Calculated properties

4H-SiC (P63mc), Fe on Si's site, 4H polytype, charge -2, spin 2, on the hexagonal site of Si, about Cs symmetry, nucleus: C with 3 Si at 1.82 Å and 1 Fe at 2.04 Å, 2.04 Å from the atom with the most spin, mean of 2 alike by r2SCAN on HSE06 geometries (remark: sensitive to the k-mesh; in a test radical the isotropic part was over 25% off the all-electron value) => isotropic ¹³C hyperfine coupling a -0.75 MHz, axial ¹³C hyperfine coupling b (A∥ = a + 2b) 1.89 MHz
diamond (carbon), divacancy (VC–VC), charge 0, spin 1, about C2 symmetry, nucleus: C with 4 C at 1.54 to 1.55 Å, 4.44 Å from the atom with the most spin, mean of 2 alike by r2SCAN on HSE06 geometries (remark: the ground state is unsure; may be spin-contaminated; in a test radical the isotropic part was over 25% off the all-electron value) => isotropic ¹³C hyperfine coupling a 14.3 MHz, axial ¹³C hyperfine coupling b (A∥ = a + 2b) 1.97 MHz